First-principles data

Compound  Symmetry  Case  Functional  Remark  Result
Sn₄GeTe₅  C2/m  neutral missing tin atom (site 2 of 2), supercell of 30 atoms  HSE06  -  calculated largest gap near EF 0.578 eV; calculated HOMO-LUMO gap 0.000 eV
Bi2SbGaTe6  Pm  sheet, 2 layers  HSEsol  doubtful: this k-mesh is coarse for a metal  E_vac − E_VBM 5.3 eV
NbTiC  R3m  neutral missing titanium atom (site 2 of 2), 24-atom cell, chemical potentials of the pure elements  MACE-MPA-0 (machine-learned potential)  -  E_f 4.4 eV
Au7Cd3  C2/m  -  PET-MAD-S 1.6 (machine-learned potential)  -  V/N 18 Å³/atom
Mg₂SeTe(11-20)  R3m  19.7 Å slab  HSE12  doubtful: it includes the strain energy of another functional's geometry  surface energy σ 0.4 J/m²
Ni₂PtCo₂(001)  C2/m  8.1 Å slab  PBEsol  -  surface energy σ 2.9 J/m²
Cu2ZnSiSe4  Pmn21  Fe substituting for Zn, 1 in 4  HSE06  -  substitution energy E_sub 0.3 eV
CrWTa₄  P4/mmm  -  r2SCAN  -  V/N 17 Å³/atom